Compound	Symmetry	Case	Functional	Calculated bandgap energy [eV]
Al6 Ga1 N8 Sc1	No. 156	uniaxial [0001] strain of +3.6%, laterally clamped	HSE06	3.61